When Ta₄Nb₄Ru [R3] is calculated with r²SCAN+rVV10, the shear elastic modulus is 58 GPa and the Young's modulus is 159 GPa.
When Zr₃PdC [Cmcm] is calculated with HSE06, the phonon mean free path at which the normalized cumulative κ_L reaches 0.5 (BTE with HSE06, T = 300 K) is 24.5 nm, the four-phonon scattering fraction for heat-carrying phonons at 300 K (BTE, HSE06) is 4.6 % and the increase in lattice thermal conductivity on isotopic purification at 300 K (HSE06) is 8.7 %.
When BaZnSbF [P4/nmm] is calculated with r²SCAN+rVV10, the density ρ is 6.02 g/cm3, the formation energy ΔE_cp relative to the most competing phases is -27 meV/atom and the atomization energy per atom is 3.93 eV/atom.
We ran r²SCAN+rVV10 on Sn₄SbSe₇ [P3̄m1] and found that its shear elastic modulus is 13 GPa and its Young's modulus is 34 GPa.
We ran optB86b-vdW on La₃Nb₂N₆ [I4/mmm] and found that its total magnetic moment per atom is 0.00 μB/atom.
When Sc₃BO₆ [Cmc2₁] is calculated with r²SCAN, the r2SCAN BTE mean free path Λ_50 at 50% thermal conductivity accumulation at 300 K is 25.8 nm, the average LTC at 300 K excluding isotope scattering, from r2SCAN Boltzmann transport calculations is 5.93 W/(m K) and the relative weight of four-phonon processes in the scattering of heat-conducting phonons at 300 K (r2SCAN Boltzmann transport) is 6.2 %.
We ran r²SCAN, static, by perturbation theory on CdSeO₄ [Pmn2₁] and found that its static SHG d_max (parallel polarizations) is 2.43 pm/V and its static Kurtz–Perry effective NLO coefficient d_KP is 1.36 pm/V.
We ran r²SCANh on Sr₇W₄O₁₉ [C2/m] and found that its formation energy per atom is -2.93 eV/atom.
We ran r²SCAN+rVV10 on Ag₃AsS₄ [I4̄2m] and found that its total magnetic moment per atom is 0.00 μB/atom.
When GaAs is calculated with HSE06, the total magnetic moment per atom is 0.00 μB/atom.
When Fe₄Ni₁₅Ge [P4/mmm] is calculated with r²SCAN, the formation energy per atom is -0.15 eV/atom.
We ran phonons at Γ and the response to a field (r²SCAN+rVV10) on SbAsTe₃ [C2/m] (temperature: 900, bands: hse06, carriers: holes, doping: 19) and found that its static dielectric constant used in AMSET is 99.6 and its effective polar optical phonon energy ħω_po is 15 meV.